DFT results

formula, symmetry, theory, result
cubic magnesium nickel oxide (Mg₃₁NiO₃₂), #221, DFT-HSE06, theoretical band gap 5.72 eV
Ta2Al3, C2/m, DFT-r2SCAN, reflectance (450 nm) 48 %; reflectance (550 nm) 51 %; reflectance (633 nm) 53 %; reflectance (650 nm) 54 %
hexagonal Mg-Ag-Au-Zn compound Mg₃Ag₃AuZn₂, #189, DFT-r2SCAN, width of hyperbolic range 0.00 eV; mean interband ε2 from 800 to 2500 nm 58
BaZn3, Cmcm, DFT-r2SCAN, volume 23.8 Å³/atom